DFT results

Q: What does one-shot HSE06 on r2SCAN+rVV10 orbitals and geometries give for a vacuum-separated Hf<sub>0.5</sub>Zr<sub>0.5</sub>O<sub>2</sub> (101) slab containing 5 cation planes and constructed from the tetragonal structure (space group P42/nmc) (indexing cell: 3.6 × 3.6 × 5.2 Å, cation order: alternating Hf/Zr planes, H<sub>2</sub>O coverage: 4 per 45 Å² cell on each face) (remark: the same calculation in r2SCAN+rVV10 missed its lab check; the bare film is only metastable; it may have no barrier to the lower form; only metastable)?
A: The adsorption energy per H<sub>2</sub>O relative to the bare film (negative if favorable) is -0.955 eV.

Task: estimate the r2SCAN+rVV10 result for a slab model of the orthorhombic Pca21 HfO<sub>2</sub> (011) surface (free-standing, 8 cation layers) (bulk P along [001], H<sub>2</sub>O surface density of 1 per 37 Å² on each of the two faces) (remark: this method missed its lab check; includes the effect of the field from its faces' net charge; the bare film is only metastable; it may have no barrier to the lower form; only metastable).
Answer: adsorption energy per H<sub>2</sub>O relative to the bare film (negative if favorable) -2.129 eV

Task: estimate the HSE06 on r2SCAN+rVV10 geometries result for a free-standing (010) slab of nonpolar orthorhombic (Pbcn) ZrO<sub>2</sub> with 6 cation layers (indexed with a = 5.0 Å, b = 5.6 Å, c = 5.2 Å, coverage of 1 H<sub>2</sub>O per 26 Å² on each surface) (remark: the same calculation in r2SCAN+rVV10 missed its lab check; the Pbcn crystal isn't quite a minimum; the bare film is only metastable; it may have no barrier to the lower form; only metastable).
Answer: adsorption energy per H<sub>2</sub>O relative to the bare film (negative if favorable) -3.126 eV